Calculated properties

Bi$_2$YLi$_3$ (space group P$\bar{3}$m1) by r²SCAN+rVV10 -> crystal density 6.52 g cm⁻³, energy above the convex hull of competing phases -18 meV per atom, E$_{coh}$ 3.19 eV atom⁻¹
La2ThC2 (space group P-3m1) by r²SCAN+rVV10 -> crystal density 7.22 g cm⁻³, energy above the convex hull of competing phases -18 meV per atom, E$_{coh}$ 6.37 eV atom⁻¹, DOS(E$_F$) 0.55 per eV per atom